Calculated properties

With DFT (r2SCAN), we obtain for monoclinic W5Mo7 in P2/m an enthalpy of formation of 0.0 eV/atom.

Calculations on tetragonal SrNd2Co2ThO8 in P4/mmm with hybrid DFT (HSE06) yield an enthalpy of formation of -2.9 eV/atom.

Calculations on Fe3C in P6322 with DFT (r2SCAN) yield an enthalpy of formation of 0.1 eV/atom. Experiment gives Fe3C (Pnma) a formation enthalpy of 0.065 eV/atom (298 K).

With DFT (r2SCAN), we obtain for monoclinic BaSb2 in P2_1/m an enthalpy of formation of -0.9 eV/atom.